At the r2SCAN ΔSCF on r2SCAN+rVV10 geometries level, a surface In atom (bonded to 5 O, and to N of the adsorbate; 1.7 Å below the adsorbate-free surface's top heavy atom; one of 3 alike) beside the adsorbed product of the step OH* + N2H4 → NHNH2* + H2O on surface-hydroxylated bixbyite-structured In2O3(111) bearing 3.4 bridge-bonded OH per nm² (adsorbate coverage of 0.56 per nm²) (remark: its calibration, in a metal, may not carry over; the product may have lower forms) shows a binding energy Eb of the indium 3d5/2 level with respect to the vacuum level of the surface without adsorbates (calibrated to one measured line) of 448.56 eV.